La$_5$Ir$_2$ in C2/c / r2SCAN / slope of ln(magnetic moment) vs. ln(volume) 2.70 / K 45.2 GPa
ZnGa$_3$ in P4/mmm / r2SCAN / intraband plasma frequency 11.50 eV / root mean square (RMS) electron velocity on the Fermi surface 15.4 ×10⁵ m/s / ρ$_0$ × λ 6.02 ×10⁻¹⁶ Ω m² / smallest principal plasma frequency 11.15 eV / largest intraband plasma frequency 12.17 eV / ρλ along the most favorable axis 5.36 ×10⁻¹⁶ Ω m²
Mg$_2$NbPd$_3$Sb$_3$ in Cc / r2SCAN / mean Mg Bader volume 6.2 Å^3 / mean Nb Bader volume 16.1 Å^3 / mean Pd Bader volume 23.4 Å^3 / mean Sb Bader volume 28.7 Å^3
Sr2MgPd2Al in Ibam / r2SCAN / V/N 25.0 Å³ per atom
Pt$_2$In$_2$Ga in Immm / r2SCAN / gallium 4s occupation number per atom 1.2 / DOS-weighted average of E − E$_F$ over occupied Ga 4s states -7.13 eV / gallium 4p occupation number per atom 2.0 / DOS-weighted average of E − E$_F$ over occupied Ga 4p states -4.93 eV
Cu$_5$Zn in Cmmm / r2SCAN / Cu–Cu nearest-neighbor distance 2.52 Å / nearest-neighbour Cu–Zn distance 2.55 Å
Au$_{11}$Bi$_3$ in Immm / r2SCAN / ε$_2$ at 0.5 eV excluding the intraband (Drude) term 111 / ε$_2$ at 0.75 eV excluding the intraband (Drude) term 83 / ε$_2$ at 1 eV excluding the intraband (Drude) term 58 / ε$_2$ at 1.25 eV excluding the intraband (Drude) term 48 / ε$_2$ at 1.5 eV excluding the intraband (Drude) term 39 / ε$_2$ at 2 eV excluding the intraband (Drude) term 24
Sc$_4$Ru$_2$RhIn in R-3m / r2SCAN / resistivity × MFP, worst axis 13.8 ×10⁻¹⁶ Ω m²
Ag$_3$AsS$_4$ in I-42m / r2SCAN / centre of gravity of the occupied S 3p states with respect to the top of the valence band -3.17 eV
Tl$_2$MgFeF$_6$ in Immm / r2SCAN+U / nearest-neighbour Mg–F distance 2.01 Å / nearest-neighbour Fe–F distance 2.09 Å / nearest-neighbour Tl–F distance 2.88 Å
LaScTiIr$_2$ in I-4m2, 193Ir Mössbauer resonance / r2SCAN / Ir isomer shift relative to Ir metal 2.69 mm/s
TiRhCu$_2$ in I4/mmm / r2SCAN / bulk modulus 188 GPa
Cr2TiTe6 in C2/m / r2SCAN+rVV10 / net magnetization 0.25 T / P(E$_F$) 20 %
Fe$_4$Ti$_2$O$_9$ in Cc / r2SCAN+U / average electron effective mass 16.00 mₑ
Sr$_2$CaMoO$_6$ in C2/m / r2SCAN / E$_f$ -2.92 eV/atom
C16H12O10 in P-1 / r2SCAN+rVV10 shifted to the HSE06 gap / energy at which direct absorption first reaches 1 per micrometre 3.68 eV / computed onset energy in excess of the band gap E$_g$ 0.03 eV / energy at which direct absorption first reaches 10 per micrometre 3.87 eV / linear absorption coefficient (direct transitions, 589 nm) 0.00 per μm / ideal PCE at 0.5 μm absorber thickness (direct transitions only) 0.6 %
Sc4PdZnGa2 in R-3m / r2SCAN / ε$_2$ at 3 eV excluding the intraband (Drude) term 13 / ε$_2$ at 5 eV excluding the intraband (Drude) term 10
Ca$_3$Fe$_4$Mo$_6$O$_{24}$ in P-1 / r2SCAN+U / mean Ca Bader volume 12.9 Å^3 / mean Fe Bader volume 9.9 Å^3 / mean Mo Bader volume 11.1 Å^3 / mean O Bader volume 16.2 Å^3
C17H14ClNO2 in P-1 / r2SCAN+rVV10 shifted to the HSE06 gap / energy at which direct absorption first reaches 1 per micrometre 3.57 eV / computed onset energy in excess of the band gap E$_g$ 0.06 eV / energy at which direct absorption first reaches 10 per micrometre 3.57 eV / linear absorption coefficient (direct transitions, 589 nm) 0.00 per μm / ideal PCE at 0.5 μm absorber thickness (direct transitions only) 1.0 %
Pb$_2$CdSnCl$_8$ in P2/m / r2SCAN+rVV10 / mean net atomic charge of Pb from Bader analysis 1.35 e / mean net atomic charge of Cd from Bader analysis 1.25 e / mean net atomic charge of Sn from Bader analysis 1.37 e / mean net atomic charge of Cl from Bader analysis -0.67 e
LuTaO$_4$ in P2$_1$/c / r2SCAN (remark: elastically unstable) / elastic constant C$_{46}$ 2.2 GPa
FeRuAlSi in F-43m / r2SCAN / V/N 11.8 Å³ per atom
MgCr$_3$Pd$_{12}$ in P4/mmm / r2SCAN (remark: metallic, and in good metals electrons carry most of the heat) / B/G 2.96 / P-wave velocity V$_P$ 4.79 km s⁻¹ / shear-wave speed c$_s$ 2.31 km s⁻¹ / mean acoustic wave velocity 2.60 km s⁻¹ / θ$_{Debye}$ 315 K / minimum lattice contribution to the thermal conductivity 0.87 W/m-K
CaZr2F11 in Ibam / r2SCAN / V/N 15.1 Å³ per atom